Computed values

Zr2CO [R-3m, #166], +1% uniaxial strain along [0001]; HISS+SOC; atomic volume 12.5 Å³ per atom
ordered Sn0.2Si0.3Ge0.5 [R3m, #160]; r²SCAN; lowest ω_opt(Γ) (< 0 if imaginary) 40.41 1/cm; mean phonon thermal conductivity κ_ph at a temperature of 300 K 28.84 W/m·K; in-plane (⊥ c) lattice thermal conductivity at 300 K 34.20 W/m·K; lattice thermal conductivity κ_L along c at 300 K 18.14 W/m·K; average κ_L at 300 K (isotopically pure) 33.61 W/m·K
ordered Ga0.25Sc0.25Al0.5N [Cm, #8]; MACE-MPA-0 (machine-learned potential); G_VRH 119.2 GPa; Young's modulus E in the Hill approximation 302.5 GPa; highest Gamma-point phonon wavenumber of the calculated cell 655.3 1/cm; excess enthalpy over a mechanical mixture of C2/m GaAl3N4 and C2/m GaSc3N4 44.29 meV atom⁻¹; ν (Hill average) 0.269; v_L (polycrystal) 8.814 km s⁻¹
TaSi [P-6m2, #187]; SCAN; density of states within about 0.2 eV of the Fermi energy 0.376 states/eV per atom; average band velocity magnitude at E_F 7.149 10⁵ m/s
Ra2YBiO6 [C2/m, #12]; r²SCAN (remark: doubtful); K_0 125 GPa
ordered BeSnP0.5As1.5 [C2, #5]; rMS-RPBEl; electron effective mass m* 0.32 m_e
Ge3SSe2 [C2/m, #12]; PET-OMat-S (machine-learned potential); lowest ω_opt(Γ) (< 0 if imaginary) -122.2 1/cm
ordered MgZn0.25Cd0.75Ga [P-43m, #215]; LDA (remark: doubtful: it includes the strain energy of another functional's geometry); E_form 0.02 eV per atom
Cd2Zn4SOTe4 [C2, #5]; r²SCAN; atomic volume 25.4 Å³ per atom
HfNbC [R3m, #160]; HSE06; E_form -0.64 eV per atom
SrCuIn2Sn [I4mm, #107], on the lattice of SrAgIn2Sn; r²SCAN; room-temperature resistivity 14.8 μΩ-cm
CaZnO2 [P4/mmm, #123]; r²SCAN; lowest ω_opt(Γ) (< 0 if imaginary) -276.1 1/cm
Al3PSb2 [P3m1, #156], on the lattice of Ga3PSb2; HSE06; lowest ω_opt(Γ) (< 0 if imaginary) 50.19 1/cm
AgHg2BTe4 [I-4, #82]; PET-OMat-S (machine-learned potential); C44 22.22 GPa; ν (Hill average) 0.331; v_L (polycrystal) 3.010 km s⁻¹; polycrystalline shear wave velocity 1.513 km s⁻¹; Debye temperature Θ_D from the average sound velocity 161.6 K
Ru3Ga [I4/mmm, #139], on the lattice of Mn3Ga; LDA; density of states within about 0.2 eV of the Fermi energy 1.094 states/eV per atom; average band velocity magnitude at E_F 3.652 10⁵ m/s
ordered ZnS0.8Te0.2 [I-4m2, #119]; r²SCAN; atomic volume 21.2 Å³ per atom